First-principles data

| crystal | system | method | remark | result |
|---|---|---|---|---|
| surface reaction CH3C(CH)CHC(CH2)CH3(ads) + O(ads) → CH3C(CH)CHC(CH)CH3(ads) + OH(ads) on Ru(10-15) | - | rev-vdW-DF2 | - | length of the breaking C-H bond in the transition state 1.41 Å; H-O bond length in the transition state (forming bond) 1.31 Å; modulus of the imaginary harmonic frequency of the transition structure on a rigid slab 1604 cm^-1; net atomic Bader charges summed over the adsorbate in the transition state -1.38 e; ZPE correction to the forward barrier -0.09 eV |
| the reaction CHC* + O* → C2* + OH* on Mo(321) | - | rev-vdW-DF2 | - | length of the breaking C-H bond in the transition state 1.41 Å; H-O bond length in the transition state (forming bond) 1.29 Å; modulus of the imaginary harmonic frequency of the transition structure on a rigid slab 1525 cm^-1; net atomic Bader charges summed over the adsorbate in the transition state -2.26 e; ZPE correction to the forward barrier -0.10 eV |
| HCOO(ads) → CO2(ads) + H(ads) on Ir(111) at a F precoverage of 13.6 nm⁻² | simulation cell of 1.03 nm² in the surface plane | rev-vdW-DF2 | the barrier may be too high, as the path starts above the reactants' lowest state; the saddle is mainly another motion than the bond's breaking | length of the breaking C-H bond in the transition state 1.10 Å; modulus of the imaginary harmonic frequency of the transition structure on a rigid slab 121 cm^-1; net atomic Bader charges summed over the adsorbate in the transition state -0.16 e; ZPE correction to the forward barrier -0.09 eV |
| reaction Rh(acac)(cod)* → Rh(CH3C(O)CHC(CH2)O)(cod)* + H* on Rh(111) | acac: acetylacetonate, cod: 1,5-cyclooctadiene | rev-vdW-DF2 | - | length of the breaking C-H bond in the transition state 1.40 Å; modulus of the imaginary harmonic frequency of the transition structure on a rigid slab 693 cm^-1; net atomic Bader charges summed over the adsorbate in the transition state -0.28 e; ZPE correction to the forward barrier -0.15 eV |
| CH3CH2CH2* → CH3CHCH2* + H* on the Si-terminated C54-TiSi2(111) surface | - | rev-vdW-DF2 | - | length of the breaking C-H bond in the transition state 1.79 Å; modulus of the imaginary harmonic frequency of the transition structure on a rigid slab 764 cm^-1; net atomic Bader charges summed over the adsorbate in the transition state -0.57 e; ZPE correction to the forward barrier -0.19 eV |